r²SCAN gives a Ga atom (bonded to 4 O and 1 H; to 4 O without the defect; 1.73 Å from the defect) at an O vacancy holding two H (charge 0; as two H on metals; the missing O was bonded to 2 Ga and 1 Zn; nearest metals Ga at 1.8 Å, Zn at 1.9 Å, Ga at 2.2 Å, Zn at 3.2 Å and Ga at 3.2 Å) in amorphous Ga-Zn-O with Ga:Zn = 1:1 (remark: not checked against measurements; a learned potential made the glass; with the core hole its sign may differ) a Ga 1s binding energy shift in the initial-state approximation, relative to the Ga mean in the pristine film of -0.42 eV and a Ga 1s binding energy shift in the initial-state approximation, relative to the same atom without the defect of -0.22 eV.
r²SCAN gives aluminum- and scandium-doped Pca2_1 Hf0.5Zr0.5O2 with the two dopants on 3.12% and 3.12% of the cation sites respectively and 1.56% of the O sites vacant for charge compensation (unstressed, one Hf15Zr15AlScO63 special quasi-random structure, single-domain, long axis labelled 1, positive 3 along the polarization relative to the fluorite parent phase) (remark: not checked against measurements) a stiffness tensor element c11 of 326 GPa, a stiffness tensor element c22 of 389 GPa, a stiffness tensor element c33 of 392 GPa, a stiffness tensor element c23 of 127 GPa, a stiffness tensor element c13 of 95 GPa and a stiffness tensor element c12 of 126 GPa.
harmonic transition-state theory on rev-vdW-DF2 predicts that the reaction SiCl* → Cl* + Si* on Si-terminated tetragonal MoSi2(112) (remark: this method missed its lab check on barriers; the surface itself rearranges; the saddle has no imaginary mode on a rigid slab; the saddle is mainly another motion than the bond's breaking) has a log10 of the forward rate constant in s⁻¹ at 200 °C of 9.5, a log10 of the forward rate constant in s⁻¹ at 300 °C of 10.1 and a log10 of the forward rate constant in s⁻¹ at 400 °C of 10.4.
HSE06-D3(BJ)//r²SCAN+rVV10 gives the reaction O-H* + HfCl4 → O-HfCl3* + HCl at a full inhibitor layer of butylphosphonic acid (bound by BuPO3H2 + OH* → PC4H10O3* + H2O; 3.3 per nm²) on amorphous HfO2 with 6.7 OH/nm² (1.19 nm² supercell) (remark: not checked against measurements; one patch of a glass that a learned potential made; the top may be a constrained point on the way into the layer) a saddle-point energy relative to the isolated reactants of -0.44 eV, an activation barrier from the adsorbed state of 0.92 eV and a transition-state destabilization by the inhibitor (positive if raised), inhibited minus uninhibited surface at their respective best sites of 1.32 eV.
harmonic transition-state theory on rev-vdW-DF2 predicts that CH2CHC(O)CHCCHC* + O* → CHCHC(O)CHCCHC* + OH* on Ru(0001) (remark: this method missed its lab check on barriers) has a log₁₀(k_1/s⁻¹), forward step, per site with θ = 1 for each adsorbed reactant, T = 200 °C of -2.3, a log₁₀(k_1/s⁻¹), forward step, per site with θ = 1 for each adsorbed reactant, T = 300 °C of 0.4, a log₁₀(k_1/s⁻¹), forward step, per site with θ = 1 for each adsorbed reactant, T = 400 °C of 2.3 and a base-10 logarithm of the per-site reverse rate constant in s⁻¹ at 300 °C and unit coverages of 3.8.
RPBE + defect scattering theory predicts that interstitial H in CuAl [C2/m] (cell with β = 125°) (remark: not checked against measurements) has an orientationally averaged specific residual resistivity (dilute limit) of 2.22 μΩ cm per at.%.
r²SCAN predicts that an O atom (bonded to 4 In; 3.99 Å from the defect) at interstitial H (charge +1; as a hydroxyl; nearest metals In at 2.6 Å, In at 2.7 Å, In at 2.9 Å, In at 3.0 Å and In at 3.2 Å) in amorphous In-Zn oxide (In:Zn = 5:1) (remark: not checked against measurements; a learned potential made the glass; without the cell's charged background, about 0.2 eV higher per unit of positive charge; with the core hole its sign may differ) has an O 1s binding energy shift in the initial-state approximation, relative to the O mean in the pristine film of 0.65 eV and an O 1s binding energy shift in the initial-state approximation, relative to the same atom without the defect of 0.01 eV.
harmonic transition-state theory on rev-vdW-DF2 predicts that the reaction MoO2F2* + BH2* → MoO2F* + BH2F* on Mo(110) (remark: this method missed its lab check on barriers; the saddle is only one stage's, and another may be higher; DFT didn't follow the whole path) has a log₁₀(k_1/s⁻¹), forward step, per site with θ = 1 for each adsorbed reactant, T = 200 °C of 4.2, a log₁₀(k_1/s⁻¹), forward step, per site with θ = 1 for each adsorbed reactant, T = 300 °C of 5.6, a log₁₀(k_1/s⁻¹), forward step, per site with θ = 1 for each adsorbed reactant, T = 400 °C of 6.6 and a base-10 logarithm of the per-site reverse rate constant in s⁻¹ at 300 °C and unit coverages of 5.8.
a collision-limit estimate on CCSD(T)//PBE0-D3(BJ) predicts that the gas-phase reaction SiMe3(OtBu) → SiMe2(OtBu) + Me (remark: not checked against measurements) has an upper-bound log10 k(p→∞) at 200 °C, with k in s⁻¹ of -23.8, an upper-bound log10 k(p→∞) at 300 °C, with k in s⁻¹ of -16.4 and an upper-bound log10 k(p→∞) at 400 °C, with k in s⁻¹ of -11.2.
r²SCAN with HSE06 band edges predicts that the Ni_i defect in zinc-blende AlP (using elemental reference phases for the atomic chemical potentials) (remark: a lower state may be missing; not checked against measurements) has a defect formation energy with E_F halfway between the VBM and CBM of 0.95 eV and a stable charge state q at midgap E_F of 0.00 e.
ωB97M-V//ωB97X-D3(BJ) gives CF3CH2⁻ formation through loss of neutral OH in DEA to gaseous CF3CH2OH (parent molecule: 2,2,2-trifluoroethanol) (remark: not checked against measurements) a thermodynamic threshold energy at 0 K of 2.55 eV.
r²SCAN with HSE06 band edges predicts that the Co_Ga defect in zinc-blende GaAs (optimal growth conditions for doping, Co at 0 eV and Ga at -0.48 eV on a chemical-potential scale where the pure elements are 0) (remark: not checked against measurements) has a defect formation energy at the valence band maximum (q = 0) of 1.30 eV, a defect formation energy at the valence band maximum (q = -1) of 1.49 eV, a defect formation energy at the valence band maximum (q = -2) of 3.08 eV and a defect formation energy with E_F halfway between the VBM and CBM of 0.81 eV.
PBEsol (partly with r²SCAN force constants) + T-matrix and Boltzmann transport predicts that Sb on Ga's site in zinc-blende GaP [F-43m] (charge +2, no free-carrier scattering, 1e20 defects/cm³) (remark: the same calculation in r2SCAN missed its lab check on dopants that give free carriers) has a lattice thermal conductivity at 300 K with defect scattering from the mass difference only of 53.5 W/mK.
r²SCAN gives cubic Ge [Fd-3m] (under equibiaxial tensile strain in the (100) plane, relaxed along the normal) an average biaxial true stress at 0.8% equibiaxial strain of 1.06 GPa, an average biaxial true stress at 2% equibiaxial strain of 2.54 GPa, an average biaxial true stress at 4% equibiaxial strain of 4.70 GPa, an average biaxial true stress at 6% equibiaxial strain of 6.43 GPa, an average biaxial true stress at 8% equibiaxial strain of 7.86 GPa and an average biaxial true stress at 10% equibiaxial strain of 8.99 GPa.
r²SCAN+rVV10 predicts that Y,Mo-codoped polar orthorhombic ZrO2 (Pca2₁) with 12.5% Y and 6.25% Mo on the cation sites (zero external stress, single Zr26Y4Mo2O64 SQS cell, lowest-lying free (unconstrained) switching path found, 32-f.u. cell) has a cell volume per cation at the saddle point of 34.83 Å³ and a theoretical electronic band gap (at the transition state) of 2.27 eV.
transition-state theory on rev-vdW-DF2//r²SCAN+rVV10 predicts that the reaction MoO2Cl2 → MoO2Cl* + Cl* at a full inhibitor layer of ethanol (bound by EtOH → C2H5O* + ½ H2; 4.2 per nm²), less one molecule per cell, on Pt (111), bare (cell footprint 1.67 nm², gas pressure set to 10 Pa) (remark: not checked against measurements; a lower path may exist; from a constrained structure, not a true saddle; the top may be a constrained point on the way into the layer; with estimated vibrations) has an activation energy of the reaction from the adsorbed state, from the local Arrhenius slope at 400 °C of 0.87 eV, a log10 of the rate constant from the adsorbed state in s⁻¹ at 400 °C of 7.1, a log10 of the backward rate constant (s⁻¹) at 400 °C of 6.7 and a log10(forward TOF / s⁻¹) at 400 °C, without the back reaction of -1.0.